{"formula": "hcp-Ru STGB (10-11)[1-210] with Ta solute", "case": "one solute atom per 0.66 nm²", "xc": "r²SCAN", "remark": "not checked against measurements", "surface segregation energy from a substitutional site in bulk Ru, solute at its most stable site on either fracture surface (negative if bound) [eV]": -0.32}
{"formula": "theta-Al2O3", "sg": "#12", "case": "Al-site vacancy, charge 0, spin 3/2, on the Al site with 4 O at a mean 1.77 Å, about C2 symmetry, nucleus: O with 3 Al at 1.75 to 1.85 Å, 2.7 Å from the atom with the most spin, mean of 2 alike", "xc": "r2SCAN on HSE06 geometries", "remark": "the ground state is unsure; in a test radical the isotropic part was over 25% off the all-electron value", "isotropic part of the ¹⁷O hyperfine tensor [MHz]": -2.02, "A_dip(¹⁷O) (A∥ = A_iso + 2A_dip) [MHz]": -1.53}
{"formula": "clean W(110) surface", "case": "reaction HfCp(NMe2)3 → C11H22HfN3* + H* (by C-H scission; HfCp(NMe2)3 = (cyclopentadienyl)tris(dimethylamido)hafnium) at a full inhibitor layer of pyridine (bound by pyridine → C5H4N* + ½ H2; 4.7 per nm²), 1.48 nm² cell, gas at 10 Pa", "xc": "transition-state theory on r2SCAN+rVV10", "remark": "not checked against measurements; a product has no bond to the surface, and might desorb; assumes that the H is carried off; with estimated vibrations", "lg(r_net / s⁻¹) per site, competing pathways excluded, T = 150 °C": -32.1, "lg(r_net / s⁻¹) per site, competing pathways excluded, T = 250 °C": -27.3, "lg(r_net / s⁻¹) per site, competing pathways excluded, T = 350 °C": -24.1}
{"formula": "hydroxylated monoclinic ZrO2(-111), with 4.5 bridging OH per nm²", "case": "etch step *Zr + *OH + HF(g) → *Zr-F + H2O(g) (HF turning OH into H2O), 1.33 nm² cell", "xc": "r2SCAN+rVV10", "r(Zr–F) for the newly formed bond, product [Å]": 1.98}
{"formula": "amorphous oxide of In and Zn in the atomic ratio 1:2", "case": "O atom (bonded to 3 In and 1 Zn; 2.60 Å from the defect) at an O vacancy holding one H (charge -1; as H on metal; the missing O was bonded to 4 In; nearest metals In at 1.9 Å, In at 2.2 Å, In at 2.3 Å, In at 2.7 Å and Zn at 2.9 Å)", "xc": "r²SCAN", "remark": "such values missed their lab check; a learned potential made the glass; it may ionize in a larger cell; metals trap two of the electrons, and in HSE06 such forms are almost never as stable as charge +1", "¹⁷O QCC (C_Q) [MHz]": 2.16, "quadrupolar asymmetry parameter η_Q": 0.22}
{"formula": "reaction RhCp(CO)2(g) + 1/2 H2(g) → Rh(s) + CpH(g) + 2 CO(g)", "xc": "optB88-vdW//rev-vdW-DF2", "remark": "this method missed its lab check, putting depositions too far uphill", "electronic energy change of the reaction, ΔE [eV]": 1.27, "reaction Gibbs energy at 200 °C with all gaseous species at partial pressures of 1 bar [eV]": 0.17, "reaction Gibbs energy at 300 °C with all gaseous species at partial pressures of 1 bar [eV]": -0.05, "reaction Gibbs energy at 400 °C with all gaseous species at partial pressures of 1 bar [eV]": -0.26}
{"formula": "aqueous cleavage of the Si-Cl bond of Si(OSiH3)3-Cl (a cluster model of SiO2 with leftover Cl) by water", "case": "3 further explicit waters, in pure water, direct path with no adduct", "xc": "LC-ωPBE-D3(BJ)/SMD//B3LYP-D4", "remark": "this method missed its lab check", "Gibbs free energy barrier at 25 °C (largest rise from the reactants or any preceding minimum) [kJ mol⁻¹]": 50.4, "log10 of the pseudo-first-order Eyring rate constant per bond in s⁻¹ at 25 °C in pure water": 4.0}
{"formula": "amorphous InGaZnO4 quenched at 270 K/ps", "case": "O atom (bonded to 3 Ga; to 2 Ga without the defect; 2.74 Å from the defect) at an O vacancy holding one H (charge -1; as H on metal; the missing O was bonded to 1 In and 2 Ga; nearest metals Ga at 1.7 Å, Ga at 1.8 Å, In at 2.5 Å, Ga at 3.4 Å and Zn at 3.4 Å)", "xc": "LAK on r2SCAN geometries", "remark": "such values missed their lab check; a learned potential made the glass; metals trap two of the electrons, and in HSE06 such forms are almost never as stable as charge +1; includes a lasting rearrangement of the glass", "¹⁷O QCC (C_Q) [MHz]": 5.55}